DFT results

| Formula | Symmetry | System | Method | Total spin magnetic moment of the cell [μ_B] | max. atomic spin moment ms [μ_B] |
|---|---|---|---|---|---|
| VGa2O4 | Imma | neutral O interstitial, 28-atom cell | HISS | 0.000 | 2.322 |